HSE06 on r2SCAN+rVV10 geometries run on 2H-WSe2 (P63/mmc) with O on 6.25% of the Se sites (2.0×10²¹ cm⁻³), bulk layered crystal, periodic array of neutral dopants, at the undoped r2SCAN+rVV10 lattice, no spin-orbit coupling (remark: not checked against measurements) finished: ratio of doped to pristine conduction band velocity where EF would lie with one electron per dopant, corrected for the array's zone folding = 0.82, retained spectral weight (unfolded conduction band, at the level for 1 electron/dopant) = 71 %, O contribution to the conduction band at the energy reached by filling it with one electron per dopant = 1.9 %, site-projected conduction-band weight (replaced atom, before doping, at the level reached with one electron per dopant) = 2.3 %
DFT (r2SCAN) run on SiGe (F-43m) with V on 1.56% of the Ge sites (3.7×10²⁰ cm⁻³), ordered alloy, periodic array of neutral dopants, at the undoped r2SCAN lattice, no spin-orbit coupling (remark: not checked against measurements) finished: band velocity renormalization v/v_undoped at the Fermi surface (corrected for Brillouin-zone folding) = 0.78, Fermi-surface spectral weight of the unfolded band = 80 %, proportion of the band's wavefunction weight on V sites at E = EF = 14 %, projection of the pristine host band onto the atom the dopant replaces, at the Fermi surface = 0.9 %